Pt5PdGe2Si (Cm), neutral Pt vacancy (site 1 of 3), 27-atom cell
functional: r2SCAN meta-GGA
density of states within about 0.4 eV of the Fermi energy: 0.213 states/eV per atom